- calcium copper tetrasilicate (CaCuSi$_{4}$O$_{10}$) (P4/ncc), (102) facet, terminated by O over O and Cu: DFT (r2SCAN) outward relaxation of surface O atoms relative to the slab center -0.09 Å
- TbTaO4 (C2/c), N on O's site, site 8f at 0.24 0.47 0.21: r²SCAN with HSE06 band edges emission FWHM at 300 K for electron capture in charge state 0 0.67 eV